formula & system & method & remark & net spin within the atom's Voronoi cell [electrons] \\
\hline
silicon-I & C–Au defect pair (C$_{\mathrm{i}}$–Au$_{\mathrm{Si}}$), charge -2, spin 1/2, about Cs symmetry, nucleus: Si with 4 Si at 2.33 to 2.37 Å, 3.29 Å from the atom with the most spin, mean of 2 alike & r2SCAN on HSE06 geometries & another electronic state than HSE06's & 0.027 \\